Task: estimate the RPBE on rescaled r2SCAN geometries result for the bound O–vacancy pair, with the vacancy on the N site, in AlNTi₂ in P6₃/mmc, No. 194 (remark: not checked against measurements).
Answer: log₁₀ c_v for 50% O trapping at 100 °C (c_v in vacancies per host atom) -30.8, log₁₀ c_v for 50% O trapping at 400 °C (c_v in vacancies per host atom) -17.3 and log₁₀ c_v for 50% O trapping at 800 °C (c_v in vacancies per host atom) -11.1

Q: What does RPBE on rescaled r2SCAN geometries give for the bound O–vacancy pair, with the vacancy on the V site, in CV in Fm-3m, No. 225 (remark: not checked against measurements; run without spin, though r2SCAN would give the crystal moments; the lone vacancy reconstructs, with host C displaced off the lattice sites)?
A: The log₁₀ c_v for 50% O trapping at 100 °C (c_v in vacancies per host atom) is -41.8, the log₁₀ c_v for 50% O trapping at 400 °C (c_v in vacancies per host atom) is -22.8 and the log₁₀ c_v for 50% O trapping at 800 °C (c_v in vacancies per host atom) is -14.0.